Computed values

compound & functional & remark & log10(k$_d$/s⁻¹) for desorption at 200 °C & log10(k$_d$/s⁻¹) for desorption at 300 °C & log10(k$_d$/s⁻¹) for desorption at 400 °C \\
\hline
Mo(110) with adsorbed CH$_2$CCHCCH & detailed balance with unit sticking on optB88-vdW//rev-vdW-DF2 & the same calculation in rev-vdW-DF2 missed its lab check on binding energies & -40.7 & -30.0 & -22.6 \\